Calculated properties

Q: What does DFT (r2SCAN) give for Ca2P2S6(011) (space group P21/c) (CaS termination above 4 S, from the bulk band edges)?
A: The ionisation energy is 6.10 eV.

Q: What does DFT (r2SCAN) give for BaGaN(001) (space group C2/m) (half a layer of Ba termination above N)?
A: The E_vac − EF is 2.38 eV.